Simulation summary

According to DFT (r2SCAN), uranium tantalum niobium carbide (U3Ta2NbC6) (space group C2/m) has an electron occupation of the 6d subshell per uranium atom of 2.6, an electron occupation of the 5f subshell per uranium atom of 2.8, an occupied U 5f band centre relative to EF of -1.21 eV, an electron occupation of the 5d subshell per tantalum atom of 3.5, an electron occupation of the 4d subshell per niobium atom of 3.7 and an electron occupation of the 2p subshell per carbon atom of 3.1.

According to r2SCAN+rVV10, Sc7IrBr12 (space group R-3) has a computed minimum direct energy gap of 0.15 eV and a computed band gap with SOC of 0.00 eV.